## AgIn3Sn2S8 (space group R3m)
r2SCAN results
colour parameter L*: 58
a* (CIELAB colour): 2
color parameter b*: -4
chroma (C*_ab): 4

## Ce2OsPt3Si4 (space group P-4m2)
r2SCAN results
DOS at the Fermi level (SOC included): 0.46 per eV per atom

## Ag2HfTeO6 (space group R3)
HSE06 results
computed band gap: 2.4 eV

## NbVAu (space group P-1)
r2SCAN results
E_form: -0.1 eV/atom

## CuZnRhF6 (space group P42nm)
r2SCAN results
modulus of the zinc nuclear quadrupole coupling e²Qq/h: 6.43 MHz
max. NQR freq. (Zn): 1.86 MHz
V_zz(Rh): 3.71 ×10²¹ V/m²
η of the EFG at Rh: 0.38

## SrNiF5 (strontium nickel fluoride) (space group P212121)
r²SCAN+U results
effective DOS N_v (T = 300 K): 8.8e+19 per cm³
spacing between the uppermost valence band and the next one of like spin: 0.00 eV
energy separation between the spin-up and spin-down valence-band maxima: 0.98 eV

## Ca2PdPtGe4 (space group Amm2)
r2SCAN results
imaginary part of the dielectric constant due to interband transitions at 3 eV: 14
imaginary part of the dielectric constant due to interband transitions at 5 eV: 9.4

## LaCuTeS (space group R-3m)
r²SCAN+rVV10 results
E_form: -1.4 eV/atom

## EuRh2 (space group Fd-3m)
r2SCAN results
Eu atomic magnetic moment μ(Eu): 6.71 μ_B
Rh atomic magnetic moment μ(Rh): -0.37 μ_B

## intermetallic La5PdIn4 (space group P4/mmm)
r2SCAN results
real permittivity ε′ at 633 nm: -3.3
imaginary part of the dielectric constant at a wavelength of 633 nm: 23

## La2GaGe3 (lanthanum gallium germanide) (space group Pmm2)
r2SCAN results
unscreened intraband plasma energy: 4.05 eV
lowest principal unscreened plasma frequency: 3.35 eV
lowest plasmon energy: 13.89 eV
plasmonic quality factor −ε_1/ε_2 at 633 nm: 0.52
solar absorptance at zero transmittance: 39 %
luminous transmittance T_lum for a 10 nm thin film: 31 %

## intermetallic Y8NiSn2 (space group C2/m)
r2SCAN results
colour parameter L*: 74
a* (CIELAB colour): 2
color parameter b*: 2
chroma (C*_ab): 2